DFT results

| Crystal | Symmetry | System | Functional | Remark | ΔE_sub [eV] |
|---|---|---|---|---|---|
| FeIr4 | C2/m | Zn substituting for Fe, 1 in 6 | r2SCAN+rVV10 | doubtful: it includes the strain energy of another functional's geometry | 0.10 |
| CaTl2O4 (calcium thallium oxide) | Cmcm, no. 63 | Pb_{Tl}, site fraction 1/12 | PBEsol | - | -0.66 |
| Al3PAs2 | Pm, no. 6 | Te_{P} (site 1 of 2), site fraction 1/8 | HSE06 | doubtful: it includes the strain energy of another functional's geometry | 1.60 |
| Zr4AuC2As | P-6m2, no. 187 | Hf_{Zr} (site 2 of 2), site fraction 1/16 | r2SCAN+SOC | doubtful: it includes the strain energy of another functional's geometry | 0.03 |
| CuSiO3 (copper metasilicate) | Pmma, no. 51 | Ca_{Cu}, site fraction 1/8 | rVV10 | not the ground state | -5.07 |
| WMoSSe3 | - | In_{W} in a sheet, site fraction 1/6 | MS0 | doubtful: it includes the strain energy of another functional's geometry | 4.10 |
| Pd5HgAs | P4/mmm | Co substituting for Pd (12-fold site), 1 in 20 | r2SCAN | doubtful | 0.89 |
| Sr2HFCl2 | P-4m2 | Br substituting for Cl, 1 in 16 | HSE06 | - | 0.51 |
| Cu3BiS4 (copper bismuth sulfide) | Pmn21, no. 31 | Mo_{Bi}, site fraction 1/4 | PBEsol | - | -0.80 |
| BaCaAg2Zn2 intermetallic | C2/m, no. 12 | Mg_{Ca}, site fraction 1/4 | vdW-DF3-opt2 | doubtful: it includes the strain energy of another functional's geometry | 0.54 |
| Sc4IrCo2 intermetallic | R-3m, no. 166 | Al_{Co}, site fraction 1/8 | LDA | doubtful: it includes the strain energy of another functional's geometry | -0.10 |
| Cu2CdO4 (copper cadmium oxide) | I41/a, no. 88 | Al_{Cd}, site fraction 1/4 | r2SCAN | doubtful | -3.14 |
| YScCu2O2Se2 | P4mm, no. 99 | Pb_{Y}, site fraction 1/4 | PET-OMat-S (machine-learned potential) | - | 5.27 |
| cubic BaFeO3 | Pm-3m | V substituting for Fe, 1 in 7 | PBEsol | - | -4.41 |
| beta1-Cu3Al | Fm-3m, no. 225 | Zr_{Al}, site fraction 1/8 | PBEsol | - | 1.22 |
| Mn3Si | Fm-3m | Li substituting for Si, 1 in 8 | PBEsol | doubtful | 2.97 |
| Nb3Te4 (niobium telluride) | P63/m, no. 176 | Pb_{Nb}, site fraction 1/12 | PBEsol | - | 2.59 |
| SrScPt2In intermetallic | I-4m2, no. 119 | W_{Sc}, site fraction 1/5 | HSE06 | - | 3.71 |
| Pt3Ni3Ge2Si4 | Pmm2 | As substituting for Si (site 3 of 4), 1 in 16 | optB88-vdW | doubtful: it includes the strain energy of another functional's geometry | 0.76 |
| Pd7Cu4Ga | P-3m1 | Rh substituting for Pd (next to 6 Cu and 8 Pd), 1 in 21 | r2SCAN | - | 0.81 |
| PbSnSeTe | R-3m, no. 166 | Br_{Te} (next to 6 Sn), site fraction 1/8 | PBEsol | - | -0.23 |
| YAgIn5 intermetallic | P4/mmm, no. 123 | Cd_{In} (12-fold site), site fraction 1/20 | r2SCAN | - | -0.04 |
| BaZrAs2O8 | P-3, no. 147 | Ge_{As}, site fraction 1/6 | r2SCAN+D3(BJ) | - | 1.38 |
| PtCu3 | I4/mmm | Pd substituting for Cu (site 2 of 2), 1 in 24 | r2SCAN | - | 0.17 |